{"compound": "monoclinic HfGeO4", "space_group": "Cm, #8", "method": "r2SCAN", "remark": "doubtful: two programs disagree under PBEsol", "calculated smallest direct gap [eV]": 3.817}